Computed values

Crystal & Symmetry & Method & Transverse acoustic velocity vT in polycrystalline form [km s⁻¹] & ΘD (elastic) [K] \\
\hline
Si2SeS3 & C2 & PET-OMAD-S+D3(BJ) (machine-learned potential) & 2.597 & 309.8 \\